Calculated properties

At the DFT (r2SCAN) level, the (100) surface of Zr2AgAl2 (space group P4/mbm) (16.6 Å film) shows a work function Φ of 3.8 eV. According to DFT (r2SCAN), the (100) surface plane of Sr-Ca-Mg compound Sr2Ca2Mg (space group I4/mmm) (film thickness 4.2 Å) has a work function Φ of 2.8 eV.